Simulation summary

Q: What does r2SCAN+rVV10 give for CsNb$_3$Te$_3$ (P6$_3$/m)?
A: The density is 6.06 g/cm³, the energy above competing phases is 62 meV/atom, the cohesive energy is 4.73 eV/atom and the states at Fermi level is 0.20 per eV per atom.

Q: What does r²SCAN give for Ce$_2$Si$_7$ (Cmmm)?
A: The net magnetic moment is 0.0 μB per atom.